With derived from G0W0 with the Bethe-Salpeter equation (from r2SCAN), we obtain for K4CdZnS4 (I222) a calculated absolute deviation of the optical gap from 3.9 eV of 0.01 eV.